First-principles data

## (100) Ag8 As1 surface [I4/mmm, No. 139], 4.3 Å thick film
MACE-MPA-0 (machine-learned potential) results
surface energy σ: 0.83 J/m²

## (100) Fe8 Pt1 surface [I4/mmm, No. 139], 4.3 Å thick film
PBEsol results
surface energy σ: 2.85 J/m²

## (010) Cu2 In2 Mg1 S5 surface [Cm, No. 8], 5.9 Å thick film
r2SCAN results
surface energy σ: 0.66 J/m²

## SrAuAg [Pnma], (110) surface, 4.0 Å film
r2SCAN results
surface energy σ: 0.81 J/m²

## (001) Mo4 Ta1 Ti2 W2 surface [C2/m, No. 12], 13.4 Å thick film
HSE06 results
remark: doubtful: it includes the strain energy of another functional's geometry
surface energy σ: 2.81 J/m²

## (100) Al1 Cu8 surface [I4/mmm, No. 139], 7.6 Å thick film
r2SCAN+D3(BJ)-ATM results
surface energy σ: 2.04 J/m²

## (010) B4 Re1 U1 surface [Cmmm, No. 65], 13.9 Å thick film
HSEsol results
remark: doubtful: it includes the strain energy of another functional's geometry
surface energy σ: 3.17 J/m²

## (11-20) Na1 Rh1 S2 surface [P-3m1, No. 164], 10.8 Å thick film
rev-vdW-DF2 results
remark: doubtful: it includes the strain energy of another functional's geometry
surface energy σ: 1.18 J/m²

## (110) Co1 Cr1 Mn2 surface [P4/mmm, No. 123], 4.0 Å thick film
MACE-MPA-0 (machine-learned potential) results
surface energy σ: 2.01 J/m²

## ScAsS [P4/nmm], (100) surface, 9.1 Å film
r2SCAN results
surface energy σ: 0.96 J/m²

## HfZrC [P3m1], (11-20) surface, 8.2 Å film
r2SCAN results
surface energy σ: 2.42 J/m²

## (110) Au3 Bi2 In2 surface [C2/m, No. 12], 12.2 Å thick film
optB88-vdW results
remark: doubtful: it includes the strain energy of another functional's geometry
surface energy σ: 0.64 J/m²

## (110) Cd1 Pb2 Se1 Te2 surface [C2/m, No. 12], 4.2 Å thick film
HSE06 results
surface energy σ: 0.18 J/m²

## (110) Mg1 Nb2 Rh3 surface [P4/mmm, No. 123], 8.2 Å thick film
PET-MAD-S 1.6 (machine-learned potential) results
surface energy σ: 2.19 J/m²

## (11-20) Cu1 Ge1 Ti1 surface [P63mc, No. 186], 8.1 Å thick film
HSE06 results
remark: doubtful: it includes the strain energy of another functional's geometry
surface energy σ: 1.67 J/m²

## AgAl [C2/m], (100) surface, 12.2 Å film
EAM (force field) results
surface energy σ: 0.99 J/m²